First-principles data

## M-type GdTaO4 (C2/c)
HSE06 results
theoretical widest gap near the Fermi level: 5.632 eV
theoretical gap between filled and empty levels: 5.632 eV
largest spin moment on one atom: 6.942 μB

## Ba2PdAg3Sb4 (P-4m2, No. 115), Pb_Ag (4-fold site), on 1 of 12 sublattice sites
SevenNet-l3i5 (machine-learned potential) results
substitution energy: 0.5 eV

## GaAl7P4As4 (P1, No. 1), v_P^{0} (site 4 of 4), pure-element reservoirs, 32-atom supercell
r2SCAN results
formation energy: 4.1 eV

## Mg5RhCu4 (P4/mmm, No. 123), v_Mg^{0} (site 3 of 3), pure-element reservoirs, 40-atom supercell
SevenNet-0 (machine-learned potential) results
formation energy: 2.3 eV

## Rb6In5GeAs6 (C2/m), close pair
r2SCAN results
remark: doubtful
interaction energy of the pair (negative for attraction): -0.356 eV

## VTeI (P21/m, No. 11), 2D form, 2-layer slab
PBEsol+DMFT results
largest lasting moment of a d shell in the paramagnet: 2.733 μB
largest instantaneous moment of a d shell: 3.022 μB

## Hf2TaSSe5, 2D form
r2SCAN+D3(BJ)+SOC results
remark: doubtful
density of states within about 0.4 eV of the Fermi level: 0.376 states/eV per atom

## In5AsP3Sb (P1, No. 1)
r2SCAN results
density: 5.130 g/cm³
mean distance to the nearest neighbour: 2.595 Å
lattice constant a: 6.075 Å
lattice constant b: 7.427 Å
lattice constant c: 7.437 Å
mean distance from As to its 4 nearest neighbours: 2.647 Å

## Y8SnSb3Te4 (R-3m, No. 166), Te_Sb^{0}, 32-atom simulation cell
r2SCAN+SOC results
density of states within about 0.4 eV of the Fermi level: 0.376 states/eV per atom

## Ga2AlPAs2 (Imm2, No. 44)
PBEsol results
remark: doubtful
mean electronic relative permittivity: 11.29
long-wavelength refractive index (mean over directions): 3.360

## V5Al2C3 (R-3m, No. 166), C_i^{0}, 40-atom simulation cell
v2-sregTM results
density of states within about 0.4 eV of the Fermi level: 0.531 states/eV per atom

## In2Ga2PAs3 (P-4m2, No. 115), Be_Ga, on 1 of 8 sublattice sites
HSE06 results
theoretical widest gap near the Fermi level: 1.030 eV
theoretical gap between filled and empty levels: 0.000 eV

## Ta2GaC MAX phase (P63/mmc), Lu substituting for Ta, 1 in 16
optPBE-vdW results
density of states within about 0.4 eV of the Fermi level: 0.368 states/eV per atom

## Cu2PS4 (100) (I-42m, No. 121), 13.3 Å thick
MACE-MPA-0 (machine-learned potential) results
surface energy: 0.2 J/m2

## Sr2Sb (100) (I4/mmm, No. 139), 4.9 Å thick
WC results
remark: doubtful: it includes the strain energy of another functional's geometry
surface energy: 0.6 J/m2

## ScCoNiGa (F-43m, No. 216)
HSE06 results
density of states within about 0.4 eV of the Fermi level: 0.307 states/eV per atom
spin polarisation near the Fermi level: 26.19 %
largest spin moment on one atom: 1.596 μB

## LaYCo2 (010) (Amm2, No. 38), 4.0 Å thick
PBEsol results
work function: 2.8 eV

## Au12Ag3Cu (P4/mmm, No. 123), v_Au^{0} (site 4 of 5), 32-atom simulation cell
r2SCAN results
mean outward shift of the defect site's first shell of neighbours: -0.054 Å
largest shift of a host atom: 0.170 Å

## Y3Ru2Ni (P4/mmm, No. 123)
PBEsol results
elastic constant C33: 191.7 GPa
elastic constant C44: 39.27 GPa
Poisson's ratio (Hill average): 0.311
longitudinal speed of sound in a polycrystal: 4.791 km/s
transverse speed of sound in a polycrystal: 2.510 km/s
elastic Debye temperature: 314.4 K

## Hf6NS (P-31c, No. 163), v_N^{0}, 32-atom simulation cell
HSE06 results
density of states within about 0.4 eV of the Fermi level: 0.370 states/eV per atom

## IrRh2Al3 (P4/mmm, No. 123)
PET-MAD-S 1.6 (machine-learned potential) results
elastic constant C44: 119.6 GPa
Poisson's ratio (Hill average): 0.247
longitudinal speed of sound in a polycrystal: 5.741 km/s
transverse speed of sound in a polycrystal: 3.328 km/s
elastic Debye temperature: 463.9 K

## MnFeCu4Ga6 (I4/mmm, No. 139)
r2SCAN results
density of states within about 0.4 eV of the Fermi level: 0.360 states/eV per atom
spin polarisation near the Fermi level: -25.07 %
largest spin moment on one atom: 3.329 μB

## Hf3Zr6N (Cmc21, No. 36), C_N, on 1 of 4 sublattice sites
HSE06 results
remark: doubtful: it includes the strain energy of another functional's geometry
substitution energy: 2.1 eV

## SrRuTeO6 (P312, No. 149), Te_i^{0}, pure-element reservoirs, 27-atom supercell
HSE06 results
formation energy: 4.3 eV

## Cu4C4N4SeS3 (R3m, No. 160)
HSE06 results
formation energy: 0.1 eV/atom

## ZrNbAlC (P-3m1, No. 164)
LDA results
density of states within about 0.2 eV of the Fermi level: 0.339 states/eV per atom

## CaMgP (I4/mmm, No. 139), v_Ca^{0}, pure-element reservoirs, 30-atom supercell
vdW-DF3-opt1 results
remark: doubtful: it includes the strain energy of another functional's geometry
formation energy: 2.8 eV

## In3NAsSb (Imm2, No. 44)
r2SCAN results
density of states within about 0.4 eV of the Fermi level: 0.170 states/eV per atom

## Sc2Ir3Rh3B4 (P2/m, No. 10)
r2SCAN results
density of states within about 0.4 eV of the Fermi level: 0.365 states/eV per atom

## RuPt5 (110) (P4/mmm, No. 123), 7.7 Å thick
HSEsol results
remark: doubtful: it includes the strain energy of another functional's geometry
surface energy: 2.5 J/m2

## Ba2InSbO6 (Fm-3m, No. 225), Ta_Sb, on 1 of 4 sublattice sites
r2SCAN results
lattice constant a: 8.301 Å
mean distance from the doped site to its 6 nearest neighbours: 1.995 Å
change in volume per atom: 0.177 %

## ordered AlP0.5Sb0.5 (R3m, No. 160), Ge_Sb (site 2 of 2), on 1 of 8 sublattice sites
SCAN results
remark: doubtful
theoretical widest gap near the Fermi level: 0.439 eV